DFT results

a-InGaZnO4 at a low density of 5.53 g/cm³, In atom (neighbours O at 2.06, 2.19, 2.27 and 2.30 Å; nearest metal In at 3.19 Å; 2.27 Å from the defect) with the most spin in its sphere at an O vacancy (charge +1; the missing O was bonded to 1 In, 1 Ga and 1 Zn; nearest metals In at 2.3 Å, Zn at 2.3 Å, Ga at 2.6 Å, Zn at 3.2 Å and Zn at 3.4 Å) / r2SCAN meta-GGA (remark: not checked against measurements; a learned potential made the glass; it may ionize in a larger cell; this method's Ga and In couplings were 30 to 70% too small in two measured radicals; the isotropic part lacks core polarization) / isotropic ¹¹⁵In hyperfine coupling: 5183 MHz / principal ¹¹⁵In hyperfine value (smallest in size): 5103 MHz / principal ¹¹⁵In hyperfine value (middle in size): 5112 MHz / principal ¹¹⁵In hyperfine value (largest in size): 5334 MHz